Simulation summary

Task: estimate the r2SCAN result for a-Sn–In–Zn–O (14.3 at.% Sn, 12.7 at.% In, 12.7 at.% Zn and 60.3 at.% O) (remark: a learned potential made the glass).
Answer: εs 15.9

Task: estimate the r2SCAN result for amorphous Sn66Si20Mg14 oxide (remark: a learned potential made the glass).
Answer: εs 11.2